Na3H2At in I4/mmm, +1% biaxial strain in the (001) plane / PET-MAD-S 1.6+D3(BJ) (machine-learned potential) / energy relative to the unstrained cell: 0.610 meV/atom / mean in-plane stress, positive in tension: 0.472 GPa